DFT results

formula  space group  system  functional  result
NiVP<sub>2</sub>  P6<sub>3</sub>/mmc  -  LDA  density of states within about 0.2 eV of the Fermi energy 0.514 states/eV per atom
LiScI4  P2/m  -  HSE06+D3  mean atomic volume 35.5 Å3/atom
diindium selenide  P-3m1  -0.5% biaxial strain in the (11-20) plane  PBEsol  mean atomic volume 26.0 Å3/atom
HgZn2SeTe2  Imm2  -  r2SCAN  E<sub>f</sub> -0.48 eV/atom